DFT results

the gas-phase oxidative addition Ru(CH2CHCH2)2 + HI → RuH(CH2CHCH2)2I / ωB97X-D3(BJ) (remark: a species has a lower, rearranged form) / Hirshfeld partial charge on Ru in the reaction product: 0.36 e
the gas-phase oxidative addition Ru(C6H6) + HF → RuH(C6H6)F / ωB97X-D3(BJ) / Hirshfeld partial charge on Ru in the reaction product: 0.38 e